ZnNiCo3O8 [R3m], element: Li by derived from the filling of voids (a learned potential's choice of filling) -> capacity on filling it with Li 61 mAh/g
GdCu6O8Cl [Fm-3m] by r2SCAN -> capacity on filling it with Li 38 mAh/g, mean voltage of filling it with Li 2.49 V
CuCrO4 [I-4], element: Li by derived from the filling of voids (a learned potential's choice of filling) -> capacity on filling it with Li 144 mAh/g
MgFeF6 [C2/c] by r2SCAN+U -> capacity on filling it with Li 68 mAh/g, mean voltage of filling it with Li 6.56 V